Calculated properties

Crystal, Space group, Case, Method, Remark, Result, measured
La2SSe2, "P-6m2, no. 187", -, PBE, -, E_f -1.81 eV/atom, -
InSbSe3, "R3m, no. 160", "nanosheet, layer count 2", PBEsol+D3(BJ), doubtful, EA 5.32 eV, -
AgNaO, "F-43m, no. 216", "(110) facet, 9.9 Å thick", PBE, -, work function φ 3.42 eV, -
hcp Cd, "P6_3/mmc, no. 194", "Ag_Cd, 4.17% Ag doping, +2% biaxial strain in the (0001) plane", PBE, -, cell length a 3.096 Å; cell length c 5.479 Å; average distance from the impurity site to the 12 nearest atoms 3.135 Å; lattice volume change on a per-atom basis -1.467 %, -
rutile F2Zn, -, "(110) facet, 13.6 Å thick", TPSS, -, EA 4.84 eV, -
MoSi2-type AlAu2, I4/mmm, -, PET-OMAD-S (machine-learned potential), -, volume per atom 16.1 Å³ per atom, -
SSeZr, "C2/m, no. 12", -, rev-vdW-DF2, -, theoretical smallest direct gap 0.603 eV, -
ordered Ta0.5Nb0.5Al3, "P4/mmm, no. 123", -, PBEsol, -, density of states N(E) averaged over approximately EF ± 0.4 eV 0.171 states/eV per atom, -
CHf3N2, "P-3m1, no. 164", "V_Hf× (next to 6 N), vs. pure elements, 24 atoms/cell", WC, doubtful: it includes the strain energy of another functional's geometry, E_form 3.23 eV, -
AlGeNa, "P4/nmm, no. 129", "V_Ge×, vs. pure elements, 24 atoms/cell", r2SCAN, doubtful: it includes the strain energy of another functional's geometry, E_form 1.83 eV, -
ordered Mg0.25Cd0.5Zn0.25O, "P3m1, no. 156", "V_Zn×, cell size N_atoms = 32", PBEsol, -, mean outward relaxation of the nearest neighbours around the defect 0.205 Å; maximum host-atom displacement 0.246 Å, -
ferroelectric LiTaO3, R3c, -, LDA, doubtful: it includes the strain energy of another functional's geometry, E_f -3.03 eV/atom, "formation enthalpy = -2.9418 eV/atom (hexagonal, 298 K)"